{"compound": "Ag1 F6 Ga1 Rb1 (100) surface", "space_group": "C2", "system": "11.5 Å film", "method": "HSE", "valence band maximum below the vacuum level [eV]": 7.5}
{"compound": "Al2 Ti1 (010) surface", "space_group": "Pmmn", "system": "3.7 Å film", "method": "DFT-LDA", "remark": "doubtful: it includes the strain energy of another functional's geometry", "γ_surf [J/m²]": 1.7}
{"compound": "Cr1 Rb1 Se2", "space_group": "P-3m1", "method": "mBEEF", "electron effective mass m* [m_0]": 0.52}
{"compound": "Al1 Au5 Mg4", "space_group": "P4/mmm", "system": "neutral B at an interstitial site (B_i), 40-atom cell, from the pure elements", "method": "r²SCAN", "remark": "doubtful", "formation energy E_f [eV]": 2.3}
{"compound": "copper(II) tantalate (100) surface", "space_group": "P-1", "system": "14.6 Å film", "method": "GGA-PBEsol", "remark": "not the ground state", "EA [eV]": 5.4}
{"compound": "rock-salt HfN", "space_group": "Fm-3m", "system": "Cd substituting for Hf, 12.5% Cd", "method": "LAK", "DOS within ~0.4 eV of EF [states/eV per atom]": 0.269}
{"compound": "Mn2Ni5Si", "space_group": "Pbam", "system": "Fe substituting for Mn, 1 in 8", "method": "HSE12s", "DOS within ~0.4 eV of EF [states/eV per atom]": 0.123, "near-EF spin polarization [%]": 66.94, "net spin magnetization integrated over the cell [μB]": 49.25, "largest on-site spin moment [μB]": 4.112}
{"compound": "Ag2 Al3 Cu1 Y3", "space_group": "P-62m", "method": "r²SCAN", "formation energy per atom [eV per atom]": -0.5}